With r²SCAN, we obtain for tetragonal AgLiKSbS<sub>4</sub> (space group P-42<sub>1</sub>m, No. 113) a magnetization M of 0.00 μB per atom.